Simulation summary

Sr$_5$Si$_2$As$_6$ in No. 55 was studied in HSE06, where its calculated least direct gap equals 0.34 eV, its calculated band gap with spin-orbit coupling equals 0.21 eV and its calculated least direct gap with spin-orbit coupling equals 0.29 eV.
Fe$_3$Ge$_2$O$_8$ in No. 14 was studied in r²SCAN+U, where its mean Bader basin volume (Fe) equals 8.2 Å³, its mean Bader basin volume (Ge) equals 7.8 Å³ and its mean Bader basin volume (O) equals 13.1 Å³.
NH$_4$(HBr)Br in No. 44 was studied in r²SCAN+rVV10 shifted to the HSE06 gap, where its onset of direct absorption at 1 per μm equals 5.76 eV, its calculated onset above band gap equals 0.05 eV, its onset of direct absorption at 10 per μm equals 6.19 eV, its direct absorption at 589 nm equals 0.00 per μm and its efficiency of an ideal solar cell 0.5 μm thick by direct absorption equals 0.0 %.
Ba$_2$Ca(PO$_4$)$_2$ in No. 12 was studied in r2SCAN, where its mean Bader basin volume (Ba) equals 24.9 Å³, its mean Bader basin volume (Ca) equals 14.0 Å³, its mean Bader basin volume (P) equals 2.8 Å³ and its mean Bader basin volume (O) equals 17.4 Å³.